{"formula": "HoB2C2", "sg": "P4/mbm", "xc": "r²SCAN", "remark": "metallic, and in good metals electrons carry most of the heat", "electronic thermal conductivity by Wiedemann Franz at 300 K [W/(m K)]": 43, "bulk over shear modulus": 1.41, "longitudinal sound speed [km/s]": 7.29, "transverse sound speed [km/s]": 4.40, "mean sound speed [km/s]": 4.86, "Debye temperature [K]": 672, "minimum lattice thermal conductivity [W/(m K)]": 1.9}
{"formula": "calcium nickel germanide Ca3Ni3Ge", "sg": "Cmcm", "xc": "r²SCAN", "states at the Fermi level per eV per atom of its element (Ca 3d)": 0.38, "states at the Fermi level per eV per atom of its element (Ni 3d)": 0.74, "states at the Fermi level per eV per atom of its element (Ge 4s)": 0.052, "states at the Fermi level per eV per atom of its element (Ge 4p)": 0.75}
{"formula": "RbUOBr4", "sg": "C2/m", "xc": "r2SCAN+rVV10", "mean electron mass [electron masses]": 17.00}
{"formula": "RhCuAg intermetallic", "sg": "P4/nmm", "xc": "r²SCAN", "electrons per atom (filled shells, Rh 4d)": 8.3, "band centre from the Fermi level (filled shells, Rh 4d) [eV]": -2.89, "electrons per atom (filled shells, Cu 3d)": 9.8, "band centre from the Fermi level (filled shells, Cu 3d) [eV]": -2.53, "electrons per atom (filled shells, Ag 4d)": 9.9, "band centre from the Fermi level (filled shells, Ag 4d) [eV]": -4.97}
{"formula": "calcium nickel germanide Ca3Ni2Ge7", "sg": "Cmmm", "xc": "r²SCAN", "plasma frequency [eV]": 4.59, "rms Fermi velocity [×10⁵ m/s]": 5.84, "resistivity times mean free path [×10⁻¹⁶ Ω m²]": 14.4, "lowest plasma frequency [eV]": 3.08, "highest plasma frequency [eV]": 5.23, "resistivity times mean free path along best axis [×10⁻¹⁶ Ω m²]": 11.5}
{"formula": "silver indium fluoride AgInF5", "sg": "Immm", "xc": "HSE", "calculated least direct gap [eV]": 2.67}
{"formula": "CsPBr3", "sg": "P-1", "xc": "r2SCAN+rVV10", "electron density of states mass [m_e]": 1.1, "effective density of conduction states at 300 K [per cm³]": 3.1e+19, "distance to the next conduction band [eV]": 0.64, "hole mass [m_e]": 1.2, "hole density of states mass [m_e]": 1.7, "effective density of valence states at 300 K [per cm³]": 5.4e+19}
{"formula": "LaCuTeSe", "sg": "P21/c", "xc": "r2SCAN with spin–orbit coupling", "valence spin splitting [meV]": 0.00, "valence spin splitting coefficient α [eV Å]": 0.00, "conduction spin splitting [meV]": 0.00, "conduction spin splitting coefficient α [eV Å]": 0.00}